With r²SCAN+rVV10, we obtain for Mg2 Te3 Zn1 (space group Cc) a r.m.s. amplitude of vibration of magnesium parallel to the a axis at 298 K of 0.136 angstrom, an RMS atomic displacement (Mg, b axis, 298 K) of 0.135 angstrom, an rms displacement of Mg along c at 298 K of 0.138 angstrom, a r.m.s. amplitude of vibration of zinc parallel to the a axis at 298 K of 0.134 angstrom, an RMS atomic displacement (Zn, b axis, 298 K) of 0.134 angstrom and an rms displacement of Zn along c at 298 K of 0.133 angstrom.
With r2SCAN, we obtain for Cu2AuInS4 (space group I-42m) an rms displacement of Cu along c at 298 K of 0.138 angstrom, a square root of the mean-square displacement (MSD) of Cu along an axis normal to c at 298 K of 0.123 angstrom, an rms displacement of Au along c at 298 K of 0.122 angstrom, a square root of the mean-square displacement (MSD) of Au along an axis normal to c at 298 K of 0.217 angstrom, an rms displacement of In along c at 298 K of 0.114 angstrom and a square root of the mean-square displacement (MSD) of In along an axis normal to c at 298 K of 0.122 angstrom.
With r²SCAN+rVV10, we obtain for ZnSnAs2 (space group R3m) an rms displacement of Zn along c at 298 K of 0.124 angstrom, a square root of the mean-square displacement (MSD) of Zn along an axis normal to c at 298 K of 0.117 angstrom, an rms displacement of Sn along c at 298 K of 0.107 angstrom, a square root of the mean-square displacement (MSD) of Sn along an axis normal to c at 298 K of 0.101 angstrom, an rms displacement of As along c at 298 K of 0.103 angstrom and a square root of the mean-square displacement (MSD) of As along an axis normal to c at 298 K of 0.104 angstrom.
With r²SCAN+rVV10, we obtain for O8 P2 W1 (space group C2/m) a r.m.s. amplitude of vibration of tungsten parallel to the a axis at 298 K of 0.076 angstrom, an RMS atomic displacement (W, b axis, 298 K) of 0.056 angstrom, an rms displacement of W along c at 298 K of 0.063 angstrom, a r.m.s. amplitude of vibration of phosphorus parallel to the a axis at 298 K of 0.085 angstrom, an RMS atomic displacement (P, b axis, 298 K) of 0.069 angstrom and an rms displacement of P along c at 298 K of 0.059 angstrom.
With r²SCAN+U, we obtain for Co1 Mn2 O4 Si1 (space group Cm) a r.m.s. amplitude of vibration of cobalt parallel to the a axis at 298 K of 0.103 angstrom, an RMS atomic displacement (Co, b axis, 298 K) of 0.086 angstrom, an rms displacement of Co along c at 298 K of 0.094 angstrom, a r.m.s. amplitude of vibration of manganese parallel to the a axis at 298 K of 0.090 angstrom, an RMS atomic displacement (Mn, b axis, 298 K) of 0.086 angstrom and an rms displacement of Mn along c at 298 K of 0.102 angstrom.
Calculations on Cu1 Mn1 Rb1 Te2 (space group I-4m2) with r²SCAN+rVV10 yield an rms displacement of Te along c at 298 K of 0.120 angstrom and a square root of the mean-square displacement (MSD) of Te along an axis normal to c at 298 K of 0.119 angstrom.
With r²SCAN+rVV10, we obtain for I1 Nb1 O2 (space group Pnma) a r.m.s. amplitude of vibration of niobium parallel to the a axis at 298 K of 0.081 angstrom, an RMS atomic displacement (Nb, b axis, 298 K) of 0.063 angstrom, an rms displacement of Nb along c at 298 K of 0.060 angstrom, a r.m.s. amplitude of vibration of oxygen parallel to the a axis at 298 K of 0.101 angstrom, an RMS atomic displacement (O, b axis, 298 K) of 0.087 angstrom and an rms displacement of O along c at 298 K of 0.095 angstrom.
With r2SCAN, we obtain for Ag1 B1 Hg2 S4 (space group Pmn2_1) a r.m.s. amplitude of vibration of silver parallel to the a axis at 298 K of 0.185 angstrom, an RMS atomic displacement (Ag, b axis, 298 K) of 0.208 angstrom, an rms displacement of Ag along c at 298 K of 0.153 angstrom, a r.m.s. amplitude of vibration of mercury parallel to the a axis at 298 K of 0.178 angstrom, an RMS atomic displacement (Hg, b axis, 298 K) of 0.185 angstrom and an rms displacement of Hg along c at 298 K of 0.160 angstrom.
Calculations on S5 Sn4 (space group I4/m) with r²SCAN+rVV10 yield an rms displacement of Sn along c at 298 K of 0.109 angstrom, a square root of the mean-square displacement (MSD) of Sn along an axis normal to c at 298 K of 0.114 angstrom, an rms displacement of S along c at 298 K of 0.124 angstrom and a square root of the mean-square displacement (MSD) of S along an axis normal to c at 298 K of 0.126 angstrom.
With r2SCAN, we obtain for KVO2(SeO4)·3H2O (space group P2_1) a r.m.s. amplitude of vibration of potassium parallel to the a axis at 298 K of 0.140 angstrom, an RMS atomic displacement (K, b axis, 298 K) of 0.169 angstrom, an rms displacement of K along c at 298 K of 0.147 angstrom, a r.m.s. amplitude of vibration of vanadium parallel to the a axis at 298 K of 0.084 angstrom, an RMS atomic displacement (V, b axis, 298 K) of 0.108 angstrom and an rms displacement of V along c at 298 K of 0.119 angstrom.
Calculations on Ag2TeSe2S (space group Cc) with r²SCAN+rVV10 yield a r.m.s. amplitude of vibration of selenium parallel to the a axis at 298 K of 0.130 angstrom, an RMS atomic displacement (Se, b axis, 298 K) of 0.128 angstrom, an rms displacement of Se along c at 298 K of 0.146 angstrom, a r.m.s. amplitude of vibration of sulfur parallel to the a axis at 298 K of 0.147 angstrom, an RMS atomic displacement (S, b axis, 298 K) of 0.127 angstrom and an rms displacement of S along c at 298 K of 0.170 angstrom.
With r2SCAN, we obtain for magnesium sulphide (space group R3m) an rms displacement of Mg along c at 298 K of 0.115 angstrom.